RPBE//r2SCAN+rVV10 run on fluorinated rutile TiO2(110) (reconstructed, terminal and bridging F) with 5.2 O per nm² each replaced by 2 F, simulation cell with a 1.15 nm² cross-section parallel to the surface (remark: a rebuilt layer, which a real surface needn't reach; sensitive to the slab's thickness) finished: vacuum potential energy step change from the unmodified surface, relative to the deep-slab potential = 0.32 eV
rev-vdW-DF2//r2SCAN+rVV10 run on initially bare tetragonal SrTiO3(001), SrO-ended, after adsorbing 14.9 HCl per nm², 1.21 nm² cell (remark: a lower structure may exist; a rebuilt layer, which a real surface needn't reach) finished: vacuum potential energy step change from the unmodified surface, relative to the deep-slab potential = 4.04 eV
r2SCAN+rVV10 run on hydroxylated (0001) surface of α-Al2O3 (15.3 bridging OH per nm²) after OH-to-Br exchange of 10.2 per nm², simulation cell with a 1.37 nm² cross-section parallel to the surface (remark: a rebuilt layer, which a real surface needn't reach) finished: vacuum potential energy step change from the unmodified surface, relative to the deep-slab potential = 3.03 eV
rev-vdW-DF2//r2SCAN+rVV10 run on initially clean amorphous HfO2 after adsorption of 5.0 HBr/nm², simulation cell with a 1.20 nm² cross-section parallel to the surface (remark: a rebuilt layer, which a real surface needn't reach; one patch of a glass that a learned potential made) finished: vacuum potential energy step change from the unmodified surface, relative to the deep-slab potential = 0.30 eV
HSE06//r2SCAN+rVV10 run on hexagonal La2O3(0001) dosed from the pristine state to 0.8 adsorbed HF per nm², simulation cell with a 1.20 nm² cross-section parallel to the surface (remark: a rebuilt layer, which a real surface needn't reach) finished: vacuum potential energy step change from the unmodified surface, relative to the deep-slab potential = -0.02 eV
rev-vdW-DF2//r2SCAN+rVV10 run on partially F-substituted Ge(100)-(2×1):H (one H per dimer atom, 0.8 H nm⁻² exchanged for F), simulation cell with a 1.28 nm² cross-section parallel to the surface (remark: r2SCAN+rVV10 missed its lab check on level shifts) finished: vacuum potential energy step change from the unmodified surface, relative to the deep-slab potential = 0.28 eV
HSE06//r2SCAN+rVV10 run on partially F-substituted Si(100)-(2×1):Br (one Br per dimer atom, 6.8 Br nm⁻² exchanged for F), simulation cell with a 1.18 nm² cross-section parallel to the surface (remark: r2SCAN+rVV10 missed its lab check on level shifts) finished: vacuum potential energy step change from the unmodified surface, relative to the deep-slab potential = 0.82 eV
RPBE//r2SCAN+rVV10 run on GaN(10-10) carrying 1.0 × 10¹⁴ HF cm⁻² on a termination of one NH2 per top Ga and one H per top N, simulation cell with a 0.99 nm² cross-section parallel to the surface finished: vacuum potential energy step change from the unmodified surface, relative to the deep-slab potential = 0.28 eV